Simulation summary

crystal & symmetry & theory & shear modulus (Hill average) [GPa] & Young's modulus (Hill average) [GPa] & elastic constant C11 [GPa] & elastic constant C12 [GPa] & elastic constant C44 [GPa] & Poisson's ratio (Hill average) \\
\hline
LiCu$_{3}$ & Pm$\bar{3}$m & GGA-PBEsol & 44.55 & 118.0 & 140.3 & 97.32 & 72.24 & 0.324 \\